Task: estimate the r2SCAN+rVV10 with PBEsol's Born charges and ε∞ result for RP Sr$_3$Ti$_2$O$_7$ ((001) layer, +0.5% equibiaxial strain, I4/mmm monodomain, Ruddlesden-Popper aristotype axes a ≤ b, constant-strain conditions at 0 K) (remark: this method missed its lab check).
Answer: minimum principal static relative permittivity 26.8, principal static dielectric constant ε$_2$ (ε$_1$ ≤ ε$_2$ ≤ ε$_3$) 230 and maximum principal static relative permittivity 237

Q: What does r2SCAN+rVV10 with PBEsol's Born charges and ε∞ give for RP Ca$_2$ZrO$_4$ ((001) film at -2% biaxial strain, space group Pbca, the ideal Ruddlesden-Popper cell's axes a ≤ b, single domain at 0 K and fixed strain) (remark: not checked against measurements)?
A: The minimum principal static relative permittivity is 15.9, the principal static dielectric constant ε$_2$ (ε$_1$ ≤ ε$_2$ ≤ ε$_3$) is 21.5 and the maximum principal static relative permittivity is 23.4.

Q: What does LDA give for Pb-doped Sr$_3$Ti$_2$O$_7$ (Ruddlesden-Popper phase, 2 Sr replaced per 2 formula units) (lowest arrangement found, stress-free, space group P-1, the ideal Ruddlesden-Popper cell's axes a ≤ b, single domain at 0 K and fixed strain) (remark: the same calculation in r2SCAN+rVV10 missed its lab check)?
A: The minimum principal static relative permittivity is 57.1, the principal static dielectric constant ε$_2$ (ε$_1$ ≤ ε$_2$ ≤ ε$_3$) is 64.1 and the maximum principal static relative permittivity is 141.

Q: What does LDA give for perovskite BaTiO3 ((001) film at +3% biaxial strain, space group Amm2, pseudocubic axes a ≤ b, single domain at 0 K and fixed strain) (remark: the same calculation in r2SCAN+rVV10 missed its lab check; the cell is polar, so this may be a frozen ferroelectric's response)?
A: The minimum principal static relative permittivity is 21.9, the principal static dielectric constant ε$_2$ (ε$_1$ ≤ ε$_2$ ≤ ε$_3$) is 36.3 and the maximum principal static relative permittivity is 66.5.

Q: What does r2SCAN+rVV10 with PBEsol's Born charges and ε∞ give for MgO in the rock-salt structure ((111) film clamped to the lattice of NbN, space group R-3m, pseudocubic axes a ≤ b ≤ c, single domain at 0 K and fixed strain) (remark: not checked against measurements; r2SCAN+rVV10 misses the rise in permittivity seen in real (Be,Mg)O films)?
A: The minimum principal static relative permittivity is 12.4, the principal static dielectric constant ε$_2$ (ε$_1$ ≤ ε$_2$ ≤ ε$_3$) is 13.0 and the maximum principal static relative permittivity is 13.0.

Task: estimate the GGA-PBEsol result for Bi-doped rutile TiO$_2$ with 1 Bi replacing Ti and 1 interstitial H per 8 formula units (energetically most favorable arrangement found, no external stress, P1 space group, axes of the rutile parent cell with a ≤ b, single-domain fixed-cell response at 0 K) (remark: the same calculation in r2SCAN+rVV10 missed its lab check; the cell is polar, so this may be a frozen ferroelectric's response; undoped rutile TiO2 comes out much too soft).
Answer: minimum principal static relative permittivity 26.6, principal static dielectric constant ε$_2$ (ε$_1$ ≤ ε$_2$ ≤ ε$_3$) 66.6 and maximum principal static relative permittivity 77.8

Task: estimate the r2SCAN+rVV10 with PBEsol's Born charges and ε∞ result for perovskite SrHfO$_3$:Mg,Nb (1 Mg_Hf + 2 Nb_Hf per 8 f.u.) (lowest arrangement found, stress-free, space group P-1, pseudocubic axes a ≤ b ≤ c, single domain at 0 K and fixed strain) (remark: this method missed its lab check).
Answer: minimum principal static relative permittivity 30.6, principal static dielectric constant ε$_2$ (ε$_1$ ≤ ε$_2$ ≤ ε$_3$) 32.4 and maximum principal static relative permittivity 42.5

Q: What does LDA give for LaAlO$_3$ crystallized in a perovskite lattice ((001) film at +1% biaxial strain, space group Imma, pseudocubic axes a ≤ b, single domain at 0 K and fixed strain) (remark: not checked against measurements)?
A: The minimum principal static relative permittivity is 24.2, the principal static dielectric constant ε$_2$ (ε$_1$ ≤ ε$_2$ ≤ ε$_3$) is 25.1 and the maximum principal static relative permittivity is 30.2.